First-principles data

With DD-r2SCAN, we obtain for Al on Si's site next to Cl on C's site in 4H-SiC (P63mc) (in its lowest form at each charge) (remark: not checked against measurements) a trace of the relaxation volume tensor for q = +1, E_F at the VBM of 13.7 Å3, a trace of the relaxation volume tensor for q = +1, E_F at the CBM of 14.2 Å3, a dΔE_f/dε for (001) in-plane biaxial strain (positive in tension), q = +1, ε_F = 0 at the VBM of -453 meV/%, a strain derivative of the defect formation energy for uniaxial stress along [100] (tensile strain positive), charge state +1, E_F at the VBM, minimum over defect orientations of -188 meV/% and a max ∂E_form/∂ε for [100] uniaxial stress, tension positive, maximum taken over orientations, charge state q = +1, ε_F = VBM of -166 meV/%.
With HSE06, we obtain for a pair made of a magnesium atom occupying an aluminum lattice site and a hafnium atom occupying an aluminum lattice site in corundum (Al₂O₃) (in its lowest form at each charge) (remark: not checked against measurements) a trace of the relaxation volume tensor for q = -1, E_F at the VBM of 16.2 Å3 and a trace of the relaxation volume tensor for q = -1, E_F at the CBM of 8.0 Å3.